1. Tl2WO4 (space group Fddd), (111) surface: r²SCAN+rVV10 surface energy σ 0.2 J/m2
2. half-Heusler ScPtSb (space group F-43m), (331) surface: DFT-r2SCAN (remark: may be polar) surface energy σ 1.5 J/m2
3. cubic Zn8Ni5 (space group I-43m): DFT-r2SCAN mass per unit volume 8.53 g cm⁻³, energy above the convex hull of competing phases 43 meV/atom, E_coh 2.88 eV/atom, DOS(EF) 0.50 per eV per atom
4. orthorhombic Sc2SiAs (space group Cmcm): r²SCAN+rVV10 shear modulus μ 63 GPa, E-modulus 156 GPa
5. LiVSiS3 (space group P-31m): DFT-HSE06 calculated smallest direct gap 3.63 eV
6. rhombohedral Be4KP3(10-14) surface (space group R-3m): DFT-r2SCAN ionization potential 3.8 eV
7. Be10Ge3Te16 (space group P-43n), neutral Ge vacancy: r²SCAN+rVV10 change in net spin moment caused by a single vacancy 0.00 μB
8. tetragonal W18Ta4AsP (space group P4mm): DFT-r2SCAN net magnetization 0.0 μB/atom
9. tetragonal HgCa2N2 (space group I4/mmm): r²SCAN+rVV10 net magnetization 0.0 μB/atom
10. EuAu2In4 (space group Pnma): DFT-r2SCAN mean formation energy of a set of vacancies 0.83 eV
11. triclinic YLa3Si4O14(001) surface (space group P1): DFT-r2SCAN surface energy σ 0.9 J/m2
12. Al4Sb2Te2Se (space group Cc): r²SCAN+rVV10 average volume per atom 30 Å³ per atom
13. orthorhombic HfTh2O6 (space group Immm): r²SCAN+rVV10 bulk modulus K 221 GPa
14. K2Na7Ti3AlAs8 (space group C2): DFT-PBEsol average volume per atom 26 Å³ per atom
15. orthorhombic NbTaN2(011) surface (space group Imm2): DFT-r2SCAN surface energy σ 3.2 J/m2
16. orthorhombic WNaCsOF6 (space group Cmc2_1): DFT-r2SCAN shear modulus μ 17 GPa, E-modulus 43 GPa
17. monoclinic SnInI4 (space group Pm): DFT-r2SCAN average volume per atom 48 Å³ per atom
18. orthorhombic TaScGe4 (space group Amm2): DFT-r2SCAN net magnetization 0.0 μB/atom
19. orthorhombic AlLa2P3 (space group Pnma): DFT-HSE06 net magnetization 0.0 μB/atom
20. trigonal In17GdSe9S9 (space group P3m1): r²SCAN+rVV10 mass per unit volume 4.52 g cm⁻³, energy above the convex hull of competing phases 198 meV/atom, E_coh 3.40 eV/atom
21. monoclinic CuAgSiSe3(010) surface (space group Cc): DFT-r2SCAN surface energy σ 0.3 J/m2
22. orthorhombic Al2HgSiAs4 (space group I2_12_12_1): r²SCAN+rVV10 shear modulus μ 40 GPa, E-modulus 101 GPa
23. MgPtGa2 (space group Cmcm), (112) surface, slab: large: RPBE adsorption energy of CO calculated with the RPBE functional -1.02 eV
24. monoclinic W2HfO6 (space group P2_1/c): DFT-r2SCAN net magnetization 0.0 μB/atom